- triclinic LiLaW₂O₈ (lithium lanthanum double tungstate) (No. 2): r2SCANh (remark: without LO-TO splitting) highest zone-center phonon 950 cm-1
- Tb2HgO4 (C2/m): r2SCANh (remark: without LO-TO splitting) highest zone-center phonon 687 cm-1
- monoclinic Sr₂SiS₄ (No. 11): r2SCANh (remark: without LO-TO splitting) highest zone-center phonon 552 cm-1
- trigonal BiCoTeO₆ (No. 163): r²SCAN (remark: without LO-TO splitting) highest zone-center phonon 711 cm-1
- monoclinic Pb₂CoWO₆ (lead cobalt tungstate) (No. 12): r2SCAN+U (remark: without LO-TO splitting) highest zone-center phonon 813 cm-1
- orthorhombic BaCuScS₃ (No. 63): r²SCAN (remark: without LO-TO splitting) highest zone-center phonon 316 cm-1
- orthorhombic ordered CdTe₀.₂₅S₀.₇₅ (No. 31): HSEsol (remark: without LO-TO splitting) highest zone-center phonon 293 cm-1
- ScAlO3 (R-3): r²SCAN (remark: without LO-TO splitting) highest zone-center phonon 711 cm-1